AsCl2Hf4N4 (space group R-3m), gap: HSE06, wavelength: 248, period: 100, width: 30, height: 150 | Meep, on r2SCAN+rVV10 | extinction ratio of the wire-grid polariser at a wavelength of 248 nm: 40.3 dB | TM transmittance of the wire-grid polarizer at 248 nm: 42 %
AlAuGeTe4 (space group I-4) | r2SCAN with spin-orbit coupling | r2SCAN spin splitting at the valence band maximum: 14 meV | linear spin-splitting coefficient at the valence band maximum (r2SCAN): 0.64 eV Å | proportion of Rashba-type spin texture at the VB edge calculated with r²SCAN: 0.00 % | r2SCAN spin splitting at the conduction band minimum: 0.000 meV | r2SCAN k-linear spin-splitting coefficient at the CBM: 0.16 eV Å